Simulation summary

crystal	case	method	remark	binding energy (positive if bound) relative to interstitial F 4.9 Å into the GaN (Fermi level at the VBM of GaN) [eV]	binding energy (positive if bound) relative to interstitial F 4.9 Å into the GaN (Fermi level at mid-gap of GaN) [eV]	binding energy (positive if bound) relative to interstitial F 4.9 Å into the GaN (Fermi level at the CBM of GaN) [eV]
an N vacancy with added F near the interface of SiO2 on the polar faces of GaN	5.9 Å into the GaN from interface 2, the N face, (000-1), of GaN against SiO2	DFT (r2SCAN)	one site in one model; not checked against measurements	6.69	4.33	2.49